Calculated properties

Task: estimate the WC result for FePt<sub>2</sub>Ni (C2/m, No. 12).
Answer: net moment 1.21 μB/atom

Q: What does rev-vdW-DF2 give for a sheet of O1-CoO<sub>2</sub> (2-layer-thick film)?
A: The net moment is 0.28 μB/atom.